Hg<sub>2</sub>Zn<sub>2</sub>Se<sub>3</sub>Te (No. 8) by Stillinger-Weber (force field) → minimum optical phonon frequency ω<sub>min</sub> at the Γ point (imaginary modes negative) 54.11 cm^-1
rhombohedral BaBiO<sub>3</sub> (No. 148), +2.25% biaxial strain in (11-20), no Poisson relaxation by PET-MAD-S 1.6 (machine-learned potential) (remark: doubtful: the cells may differ in a second way, such as a distortion that only some of them made, so their differences needn't come from the stated change) → minimum optical phonon frequency ω<sub>min</sub> at the Γ point (imaginary modes negative) 51.71 cm^-1
Y<sub>3</sub>RhZn<sub>2</sub> (No. 123) by DFT (PBEsol) → minimum optical phonon frequency ω<sub>min</sub> at the Γ point (imaginary modes negative) 68.00 cm^-1
Sn2SSe3 (P-3m1), on the lattice of Pt2SSe3 by r2SCAN+rVV10 → minimum optical phonon frequency ω<sub>min</sub> at the Γ point (imaginary modes negative) 66.13 cm^-1
SrZn<sub>2</sub>PbTeSe<sub>3</sub> (No. 6) by DFT (PBEsol) → minimum optical phonon frequency ω<sub>min</sub> at the Γ point (imaginary modes negative) 36.63 cm^-1, average electronic part of the relative permittivity 8.737, polarization-averaged long-wavelength refractive index 2.956
Hg<sub>2</sub>Cd<sub>3</sub>S<sub>2</sub>Te<sub>3</sub> (No. 44), cell parameters taken from Hg<sub>2</sub>Zn<sub>3</sub>S<sub>2</sub>Te<sub>3</sub> by PET-MAD-S 1.6 (machine-learned potential) → minimum optical phonon frequency ω<sub>min</sub> at the Γ point (imaginary modes negative) -26.52 cm^-1
B2 CoAl, +2% biaxial strain parallel to (111) by DFT (r2SCAN) → minimum optical phonon frequency ω<sub>min</sub> at the Γ point (imaginary modes negative) 315.7 cm^-1
LaSeF (No. 194) by DFT (r2SCAN) → minimum optical phonon frequency ω<sub>min</sub> at the Γ point (imaginary modes negative) 78.45 cm^-1, orientation-averaged phonon thermal conductivity at 300 K 5.342 W/m-K, phonon thermal conductivity perpendicular to the c-axis at 300 K 5.522 W/m-K, lattice thermal conductivity κ<sub>L</sub> along c at 300 K 4.981 W/m-K, average lattice thermal conductivity of the isotopically pure crystal at 300 K 5.470 W/m-K
CdZn<sub>3</sub>O<sub>4</sub> (No. 115), uniaxial strain ∥ [001]: +1%, transverse dimensions constant by DFT (PBEsol) → minimum optical phonon frequency ω<sub>min</sub> at the Γ point (imaginary modes negative) 64.47 cm^-1
Na<sub>2</sub>Pd<sub>3</sub>O<sub>4</sub> (No. 71), uniaxial strain ε = -2% along [001] by hybrid DFT (HSE06) → minimum optical phonon frequency ω<sub>min</sub> at the Γ point (imaginary modes negative) 76.99 cm^-1
Ca<sub>3</sub>VO<sub>4</sub> (No. 13) by PET-OMat-S (machine-learned potential) → minimum optical phonon frequency ω<sub>min</sub> at the Γ point (imaginary modes negative) 162.2 cm^-1
Ba<sub>3</sub>Sr<sub>3</sub>P<sub>3</sub>ICl<sub>2</sub> (No. 8), -3.6% biaxial strain in (001), no Poisson relaxation by DFT (PBEsol) → minimum optical phonon frequency ω<sub>min</sub> at the Γ point (imaginary modes negative) 61.68 cm^-1
RhPd<sub>5</sub> (No. 123), -1% biaxial strain parallel to (100) by PET-OMat-S (machine-learned potential) → minimum optical phonon frequency ω<sub>min</sub> at the Γ point (imaginary modes negative) 67.66 cm^-1
Mg<sub>2</sub>La<sub>2</sub>Sb<sub>2</sub>N (No. 139) by PET-OMAD-S (machine-learned potential) → minimum optical phonon frequency ω<sub>min</sub> at the Γ point (imaginary modes negative) 62.84 cm^-1
YScAlN<sub>3</sub> (No. 156) by PET-OMAD-S (machine-learned potential) → minimum optical phonon frequency ω<sub>min</sub> at the Γ point (imaginary modes negative) 142.3 cm^-1, orientation-averaged phonon thermal conductivity at 300 K 8.541 W/m-K, phonon thermal conductivity perpendicular to the c-axis at 300 K 8.826 W/m-K, lattice thermal conductivity κ<sub>L</sub> along c at 300 K 7.972 W/m-K, average lattice thermal conductivity of the isotopically pure crystal at 300 K 8.542 W/m-K
YNi<sub>2</sub>Si<sub>2</sub> (No. 139) by PET-OMAD-S (machine-learned potential) → minimum optical phonon frequency ω<sub>min</sub> at the Γ point (imaginary modes negative) 129.9 cm^-1